DFT results

According to DFT (r2SCAN), SnGeSi2O8 [P3] has a calculated lowest direct bandgap of 4.183 eV.
At the DFT (r2SCAN) level, zirconium germanate [C2/m, monoclinic] shows a mean Zr-site bond distance (CN = 6) of 2.107 Å.
At the hybrid DFT (HSE06) level, Pt2Hg3Se2Te3 [C2/m, monoclinic] shows a calculated energy band gap of 0.00 eV.
According to BLYP, Co2Pd2SbAs [P4mm] has an electronic DOS in a window of about ±0.2 eV centered on the Fermi energy of 0.205 states/eV per atom.
According to LAK, NaCu3S2 [R-3m, rhombohedral] has a calculated energy band gap of 0.18 eV.
According to DFT (PBEsol), RuCo3Ni [Imm2, orthorhombic] has a ρ of 10.21 g/cc, a ⟨dNN⟩ of 2.431 Å, a cell parameter a of 2.514 Å, a b-axis lattice constant of 3.503 Å, a unit-cell edge length c of 12.43 Å and a mean Ru-site bond distance (CN = 12) of 2.513 Å.
At the DFT (r2SCAN) level, Ga2BiSbO8 [Immm, orthorhombic] shows an electron band mass of 0.17 m_e.
According to BLYP, TaZnAl2 [I4/mmm] has a calculated energy band gap of 0.00 eV.